Calculations on Ag2 Cl9 Cs3 Hg1 (space group P-3m1) with r²SCAN+rVV10 yield an unscreened Drude ħω_p of 2.16 eV, a minimum unscreened plasma energy over polarizations of 2.10 eV, a lowest plasmon energy of 1.73 eV, an above-plasmon transparency window width of 1.55 eV, an α<sub>s</sub> (opaque sample) of 68 % and a visible light transmission (VLT) through a 10 nm film of 93 %.
With r²SCAN, we obtain for In3 Sr1 (space group Pmmn) an unscreened Drude ħω_p of 4.74 eV, a minimum unscreened plasma energy over polarizations of 1.79 eV, a lowest plasmon energy of 10.85 eV, a plasmonic quality factor −ε<sub>1</sub>/ε<sub>2</sub> at 633 nm of 0.16, an α<sub>s</sub> (opaque sample) of 34 % and a visible light transmission (VLT) through a 10 nm film of 17 %.
With r²SCAN, we obtain for Au1 Sc2 Se1 (space group Cmcm) an unscreened Drude ħω_p of 3.20 eV, a minimum unscreened plasma energy over polarizations of 1.39 eV, a lowest plasmon energy of 14.98 eV, a plasmonic quality factor −ε<sub>1</sub>/ε<sub>2</sub> at 633 nm of 0.09, an α<sub>s</sub> (opaque sample) of 50 % and a visible light transmission (VLT) through a 10 nm film of 45 %.
With r²SCAN, we obtain for La2 Pt9 Zn1 (space group Cmmm) an unscreened Drude ħω_p of 3.63 eV, a minimum unscreened plasma energy over polarizations of 3.37 eV, a plasmonic quality factor −ε<sub>1</sub>/ε<sub>2</sub> at 633 nm of 0.15, an α<sub>s</sub> (opaque sample) of 37 %, a visible light transmission (VLT) through a 10 nm film of 20 % and a hyperbolic window width of 0.00 eV.
With r²SCAN+rVV10, we obtain for F5 Hg2 Si1 (space group Cm) an unscreened Drude ħω_p of 3.49 eV, a minimum unscreened plasma energy over polarizations of 0.11 eV, a lowest plasmon energy of 3.68 eV, an interband transition threshold of 7.91 eV, an above-plasmon transparency window width of 4.23 eV and a plasmonic quality factor −ε<sub>1</sub>/ε<sub>2</sub> at 633 nm of 2.3.
Calculations on PtAlTeO6 (space group P42nm) with r²SCAN yield an unscreened Drude ħω_p of 2.17 eV, a minimum unscreened plasma energy over polarizations of 1.06 eV, a lowest plasmon energy of 19.51 eV, an α<sub>s</sub> (opaque sample) of 75 %, a visible light transmission (VLT) through a 10 nm film of 88 % and a hyperbolic window width of 0.00 eV.
With r²SCAN, we obtain for Hf2 In1 (space group I4/mmm) an unscreened Drude ħω_p of 4.56 eV, a minimum unscreened plasma energy over polarizations of 3.80 eV, a lowest plasmon energy of 13.87 eV, an α<sub>s</sub> (opaque sample) of 46 %, a visible light transmission (VLT) through a 10 nm film of 19 % and a hyperbolic window width of 0.00 eV.
With r²SCAN, we obtain for Au5 Ca1 In2 (space group Immm) an unscreened Drude ħω_p of 5.56 eV, a minimum unscreened plasma energy over polarizations of 5.04 eV, a lowest plasmon energy of 8.84 eV, a plasmonic quality factor −ε<sub>1</sub>/ε<sub>2</sub> at 633 nm of 1.1, an α<sub>s</sub> (opaque sample) of 26 % and a visible light transmission (VLT) through a 10 nm film of 28 %.